BaSrCu$_{2}$Ge$_{4}$ (Amm2), 1 + 1 superlattice
functional: r2SCAN
average distance between Sr and its 15 nearest neighbours: 3.391 Å